Computed values

[HSE06 on r2SCAN+rVV10 geometries] slab model of the monoclinic HfO2 (001) surface (P21/c, free-standing, 2 cation layers), uncovered surfaces (remark: not checked against measurements; it may have no barrier to the lower form; only metastable; the k-mesh can miss a band edge): electron affinity from the bulk band edge for the surface with the higher vacuum level = 2.50 eV, electron affinity χ of the lower-E_vac face, referenced to the bulk conduction band minimum = 2.49 eV
[one-shot HSE06 on r2SCAN+rVV10 orbitals and geometries] a free-standing (100) film of 6 cation layers cut from monoclinic (P21/c) Hf0.5Zr0.5O2, Hf and Zr in alternate planes, at +1.5% biaxial strain, bare (remark: not checked against measurements; the k-mesh can miss a band edge): electron affinity E_vac − EC (bulk EC, avg. of both faces) = 3.22 eV
[HSE06 on r2SCAN+rVV10 geometries] freestanding ZrO2 membrane with (112) faces and 8 cation layers, derived from the tetragonal P42/nmc polymorph, clean slab, indexed to a 3.6 × 3.6 × 5.2 Å bulk cell (remark: not checked against measurements; it may have no barrier to the lower form; only metastable; the k-mesh can miss a band edge): electron affinity E_vac − EC (bulk EC, avg. of both faces) = 1.19 eV